binary-encounter-Bethe (BEB) theory on G0W0 levels//ωB97X-D3(BJ) predicts that gaseous MoF5(hmds) (name: (bis(trimethylsilyl)amido)pentafluoromolybdenum) (remark: not checked against measurements) has a total electron-impact ionization cross section at 12 eV of 0.295 Å², a total electron-impact ionization cross section at 15 eV of 2.51 Å², a total electron-impact ionization cross section at 20 eV of 10.1 Å², a total electron-impact ionization cross section at 30 eV of 21.9 Å², a total electron-impact ionization cross section at 50 eV of 32.5 Å² and a total electron-impact ionization cross section at 70 eV of 35.6 Å².

binary-encounter-Bethe (BEB) theory on G0W0 levels//ωB97X-D3(BJ) gives gaseous AlHBr2 (name: dibromohydridoaluminium) (remark: not checked against measurements) a total electron-impact ionization cross section at 12 eV of 0.340 Å², a total electron-impact ionization cross section at 15 eV of 2.37 Å², a total electron-impact ionization cross section at 20 eV of 5.62 Å², a total electron-impact ionization cross section at 30 eV of 9.34 Å², a total electron-impact ionization cross section at 50 eV of 11.6 Å² and a total electron-impact ionization cross section at 70 eV of 11.6 Å².

binary-encounter-Bethe (BEB) theory on G0W0 levels//ωB97X-D3(BJ) predicts that gaseous MoCl5(OSiMe3) (name: pentachloro(trimethylsiloxo)molybdenum) (remark: not checked against measurements) has a total electron-impact ionization cross section at 12 eV of 1.03 Å², a total electron-impact ionization cross section at 15 eV of 5.39 Å², a total electron-impact ionization cross section at 20 eV of 14.4 Å², a total electron-impact ionization cross section at 30 eV of 26.3 Å², a total electron-impact ionization cross section at 50 eV of 35.4 Å² and a total electron-impact ionization cross section at 70 eV of 36.9 Å².

binary-encounter-Bethe (BEB) theory on G0W0 levels//ωB97X-D3(BJ) predicts that gaseous SbHCl2 (name: dichlorohydridoantimony) (remark: not checked against measurements) has a total electron-impact ionization cross section at 12 eV of 0.340 Å², a total electron-impact ionization cross section at 15 eV of 2.16 Å², a total electron-impact ionization cross section at 20 eV of 5.24 Å², a total electron-impact ionization cross section at 30 eV of 9.08 Å², a total electron-impact ionization cross section at 50 eV of 11.7 Å² and a total electron-impact ionization cross section at 70 eV of 11.8 Å².

binary-encounter-Bethe (BEB) theory on G0W0 levels//ωB97X-D3(BJ) predicts that gaseous RuFCl (name: chlorofluororuthenium) (remark: not checked against measurements) has a total electron-impact ionization cross section at 12 eV of 0.231 Å², a total electron-impact ionization cross section at 15 eV of 1.37 Å², a total electron-impact ionization cross section at 20 eV of 3.59 Å², a total electron-impact ionization cross section at 30 eV of 6.56 Å², a total electron-impact ionization cross section at 50 eV of 9.07 Å² and a total electron-impact ionization cross section at 70 eV of 9.77 Å².

binary-encounter-Bethe (BEB) theory on G0W0 levels//ωB97X-D3(BJ) gives gaseous HI (name: hydrogen iodide) (remark: not checked against measurements) a total electron-impact ionization cross section at 12 eV of 0.562 Å², a total electron-impact ionization cross section at 15 eV of 1.65 Å², a total electron-impact ionization cross section at 20 eV of 3.22 Å², a total electron-impact ionization cross section at 30 eV of 5.00 Å², a total electron-impact ionization cross section at 50 eV of 5.93 Å² and a total electron-impact ionization cross section at 70 eV of 5.81 Å².

binary-encounter-Bethe (BEB) theory on G0W0 levels//ωB97X-D3(BJ) predicts that gaseous MoO2(OMe)2 (name: dimethoxodioxomolybdenum) (remark: not checked against measurements) has a total electron-impact ionization cross section at 12 eV of 0.217 Å², a total electron-impact ionization cross section at 15 eV of 1.57 Å², a total electron-impact ionization cross section at 20 eV of 4.92 Å², a total electron-impact ionization cross section at 30 eV of 10.1 Å², a total electron-impact ionization cross section at 50 eV of 15.0 Å² and a total electron-impact ionization cross section at 70 eV of 16.6 Å².

binary-encounter-Bethe (BEB) theory on G0W0 levels//ωB97X-D3(BJ) predicts that gaseous NbCl4(OSiMe3) (name: tetrachloro(trimethylsiloxo)niobium) (remark: not checked against measurements) has a total electron-impact ionization cross section at 12 eV of 0.585 Å², a total electron-impact ionization cross section at 15 eV of 4.20 Å², a total electron-impact ionization cross section at 20 eV of 12.1 Å², a total electron-impact ionization cross section at 30 eV of 22.6 Å², a total electron-impact ionization cross section at 50 eV of 30.8 Å² and a total electron-impact ionization cross section at 70 eV of 32.3 Å².